First-principles data

HSE06 predicts that BaCaMo2O8 in I-4, no. 82 has an enthalpy of mixing ΔH_mix from the I41/a end members BaMoO4 and CaMoO4 of 31.32 meV atom⁻¹.